Calculated properties

Q: What does DFT (PBEsol) give for ordered AlAs0.8P0.2 [I-4] (remark: doubtful)?
A: The CBM effective mass is 0.31 m_e.

Q: What does rev-vdW-DF2 give for In2Al2SSe3 [Pm]?
A: The CBM effective mass is 0.24 m_e.

Task: estimate the r2SCAN+D3(BJ)-ATM result for an ultrathin sheet of InGa5Se5S [Cm] (1 layer).
Answer: CBM effective mass 0.19 m_e

Q: What does DFT-LDA give for an ultrathin sheet of Sn3ZnO4 [Amm2] (2 layers)?
A: The CBM effective mass is 0.46 m_e.

Q: What does r2SCAN meta-GGA give for Sr12SiGe3O4 [Pm]?
A: The CBM effective mass is 0.19 m_e.

Task: estimate the r2SCAN meta-GGA result for Pb3Sc4O9 [R-3m].
Answer: CBM effective mass 0.39 m_e

Task: estimate the vdW-DF2 result for CdSiAsP [I212121].
Answer: CBM effective mass 0.04 m_e

Q: What does r2SCAN meta-GGA give for InGa2Al3Sb2P4 [P1] (remark: doubtful)?
A: The CBM effective mass is 0.28 m_e.

Q: What does rVV10 give for an ultrathin sheet of CaZnAsCl [R-3m] (1 layer)?
A: The CBM effective mass is 0.08 m_e.

Q: What does r2SCAN meta-GGA give for BaScAuTe3 [P21/m]?
A: The CBM effective mass is 0.46 m_e.

Q: What does HISS+SOC give for BaSrSi [Pnma]?
A: The CBM effective mass is 0.19 m_e.

Task: estimate the TASK result for NaLi2Lu3Rh3Sb3 [Imm2].
Answer: CBM effective mass 0.30 m_e

Q: What does r2SCAN meta-GGA give for Cs5AuBr4 [I4/mmm]?
A: The CBM effective mass is 0.52 m_e.

Task: estimate the DFT (PBEsol) result for SrBiO3 [R3].
Answer: CBM effective mass 2.29 m_e

Q: What does SCAN+rVV10 give for Ga2Al3PAs4 [R3m]?
A: The CBM effective mass is 0.14 m_e.

Task: estimate the vdW-DF2 result for CsRbK2Ca4Sb4 [I4mm].
Answer: CBM effective mass 0.21 m_e

Task: estimate the HISS result for a sheet of ScOCl [Pmmn] (2 layers) (remark: doubtful).
Answer: CBM effective mass 1.15 m_e

Q: What does PBEsol+D3(BJ) give for ordered GaSe0.5S0.5 [Pm]?
A: The CBM effective mass is 0.18 m_e.

Task: estimate the DFT (PBEsol) result for bismuth pyrotitanate (Bi2Ti2O7) [C2/m].
Answer: CBM effective mass 0.74 m_e

Task: estimate the TASK result for SnZrO3 [R-3] (remark: doubtful).
Answer: CBM effective mass 1.52 m_e

Task: estimate the SCAN result for MgSnGeO3 [Cm].
Answer: CBM effective mass 0.57 m_e

Q: What does DFT (PBEsol) give for AuGaSe2 [P42/m]?
A: The CBM effective mass is 0.66 m_e.

Q: What does r2SCAN meta-GGA give for Cd2Si2SbPAs2 [C2]?
A: The CBM effective mass is 0.11 m_e.

Q: What does DFT (PBEsol) give for Ba8Pd4Te3S [C2/m]?
A: The CBM effective mass is 0.51 m_e.

Q: What does r2SCAN meta-GGA give for BaSe2S [P-421m]?
A: The CBM effective mass is 0.50 m_e.

Q: What does mBJ give for PbGe2Si5 [Fmm2]?
A: The CBM effective mass is 0.27 m_e.

Task: estimate the DFT (PBEsol) result for Ba2GeO4 [P21/m].
Answer: CBM effective mass 0.42 m_e

Task: estimate the r2SCAN meta-GGA result for Cd4AtCl7 [P1].
Answer: CBM effective mass 0.43 m_e

Q: What does BLYP give for Ag2ZnBr4 [P-42m]?
A: The CBM effective mass is 0.29 m_e.

Q: What does mBEEF give for InGaWO6 [P-421m]?
A: The CBM effective mass is 0.64 m_e.

Task: estimate the AK13 result for Ca4Mg2As2BiSb [Cm].
Answer: CBM effective mass 0.42 m_e

Task: estimate the r2SCAN+D3(BJ) result for Ga2Te4Se [C2/m].
Answer: CBM effective mass 0.36 m_e